First-principles data

Within SG4, Sr2Ni3(10-10) surface (P-3m1, trigonal) (14.0 Å thin film) is found to have a density of states within about 0.2 eV of the Fermi energy of 1.127 states/eV per atom.